Co5Mo3 (P4/mmm)
functional: r2SCAN+rVV10
remark: doubtful: it includes the strain energy of another functional's geometry
formation energy from the elements: 0.16 eV/atom

Rb$_{2}$Se$_{5}$ (C2/m, monoclinic)
functional: AM05
remark: doubtful: it includes the strain energy of another functional's geometry
formation energy from the elements: -0.59 eV/atom

Pb4CdSe2Te3 (R3m)
functional: SG4
remark: doubtful: it includes the strain energy of another functional's geometry
formation energy from the elements: -0.20 eV/atom

Lu$_{2}$Ba$_{3}$Se$_{6}$ (I4/mmm, tetragonal)
functional: MACE-MPA-0 (machine-learned potential)
formation energy from the elements: -1.90 eV/atom

HgAg$_{2}$SiS$_{2}$Se$_{2}$ (C2, monoclinic)
functional: PET-MAD-S 1.6 (machine-learned potential)
formation energy from the elements: -0.38 eV/atom

V$_{3}$Te$_{4}$Se$_{2}$ (P3m1, trigonal)
functional: TM
remark: doubtful: it includes the strain energy of another functional's geometry
formation energy from the elements: -0.45 eV/atom

PbIn$_{2}$ (Fm-3m, cubic)
functional: LDA
formation energy from the elements: 0.14 eV/atom

CdNi$_{2}$Y (P6$_{3}$/mmc, hexagonal)
functional: PBEsol
formation energy from the elements: -0.28 eV/atom

ZrTaCSn (P3m1, trigonal)
functional: OFR2
formation energy from the elements: -0.65 eV/atom

CdBaH$_{4}$F$_{8}$ (F222, orthorhombic)
functional: r²SCAN
formation energy from the elements: -2.41 eV/atom

Pt$_{2}$W$_{3}$Ta (Cmmm, orthorhombic)
functional: optPBE-vdW
formation energy from the elements: -0.17 eV/atom

TiCo7 (P-6m2)
functional: MS-PBEl
remark: doubtful: it includes the strain energy of another functional's geometry
formation energy from the elements: -0.06 eV/atom

MgCdRh8Zn4Si2 (I4/mmm)
functional: PBEsol
formation energy from the elements: -0.56 eV/atom

Ga$_{2}$Pb$_{2}$O$_{5}$ (Immm, orthorhombic)
functional: PBEsol
formation energy from the elements: -1.28 eV/atom

AlTi$_{4}$C$_{2}$Te (P-6m2, hexagonal)
functional: r²SCAN
formation energy from the elements: -0.79 eV/atom

FeMnSi$_{2}$ (P2$_{1}$, monoclinic)
functional: PET-OMat-S (machine-learned potential)
formation energy from the elements: -0.50 eV/atom

CoFeTaTi (F-43m, cubic)
functional: HSE06
remark: doubtful: it includes the strain energy of another functional's geometry
formation energy from the elements: -0.18 eV/atom

Sc$_{2}$TeN (P4/mmm, tetragonal)
functional: PET-OMAD-S (machine-learned potential)
formation energy from the elements: -0.72 eV/atom

Pb$_{2}$ZnPtO$_{6}$ (R3, rhombohedral), R3 ordering, 47% unlike pairs
functional: MACE-MPA-0 (machine-learned potential)
formation energy from the elements: -1.05 eV/atom

Hg$_{2}$Cd$_{5}$Se$_{7}$ (R3m, rhombohedral)
functional: r²SCAN
formation energy from the elements: -0.60 eV/atom

MnFe2Pt9 (P4/mmm)
functional: r²SCAN
remark: not the ground state
formation energy from the elements: -0.37 eV/atom

Mo$_{2}$W$_{2}$S$_{5}$Te$_{3}$ (P3m1, trigonal)
functional: PET-OMat-S+D3(BJ) (machine-learned potential)
formation energy from the elements: -0.64 eV/atom

Al$_{4}$Ni$_{2}$PtIr (I4mm, tetragonal)
functional: RPA@r2SCAN
formation energy from the elements: -0.78 eV/atom

Pt2AlSi (P21/m)
functional: r2SCAN-L
remark: doubtful: it includes the strain energy of another functional's geometry
formation energy from the elements: -0.77 eV/atom